First-principles data

- Cs2GeO3 (110) surface (space group No. 12): r²SCAN surface energy γ 0.26 J/m2
- AgBi4Cu3O4Se4 (space group No. 111): Meep, on r2SCAN+rVV10 with the gap of HSE06 wire-grid polarizer extinction ratio at 248 nm 44.3 dB, wire-grid transmission for the passed polarisation at 248 nm 41 %